[RPBE//r2SCAN+rVV10] α-cristobalite SiO₂(101) surface with 4.9 single silanols/nm², etch step (*O)3Si(NH2) + HF(g) + H2O(g) → (*O)3SiF + H2O(g) + NH3(g) (HF replacing NH2, with H2O as the proton's relay), simulation box with 1.63 nm² in-plane area (remark: r2SCAN+rVV10 missed its lab check on barriers; a higher saddle may lie on the way): effective barrier (largest energy rise from an earlier to a later state along the pathway, including desorption) = 0.94 eV